{"formula": "(11-20) MgZnO₂ surface", "sg": "R-3m", "case": "6.0 Å thick film", "xc": "HSE06@PBE", "ionization potential (IP) [eV]": 6.24}
{"formula": "(10-10) KTlCl₂ surface", "sg": "P-3m1", "case": "3.7 Å thick film", "xc": "DFT (LDA)", "ionization potential (IP) [eV]": 6.02}
{"formula": "AlN", "sg": "F-43m", "case": "(110) surface, 4.7 Å film", "xc": "PBE+D3(BJ)", "ionization potential (IP) [eV]": 5.17, "experiment": "AlN (P63mc): ionisation energy = 9.5 eV (air-exposed epitaxial film, unchanged after sputter and anneal, synchrotron ARUPS)"}
{"formula": "zirconium dioxide (ZrO₂)", "case": "thin (001)-oriented layer, with a thickness of about 14 Å", "xc": "DFT (PBE)", "ionization potential (IP) [eV]": 5.92}
{"formula": "MoSeTe", "sg": "P-3m1", "case": "nanosheet, 3-layer stack", "xc": "DFT (r2SCAN)", "remark": "doubtful", "ionization potential (IP) [eV]": 4.34}
{"formula": "zirconium germanate (ZrGeO₄)", "case": "thin (001)-oriented layer, ~10 Å thick, outermost O replaced by S", "xc": "AM05", "ionization potential (IP) [eV]": 5.74}
{"formula": "(11-20) R8 silicon surface", "case": "H-terminated 16.5 Å slab", "xc": "hybrid DFT (HSE06)", "ionization potential (IP) [eV]": 4.68}
{"formula": "TiRuTe", "sg": "F-43m", "case": "(110) surface, 10.7 Å film", "xc": "DFT (PBEsol)", "ionization potential (IP) [eV]": 4.10}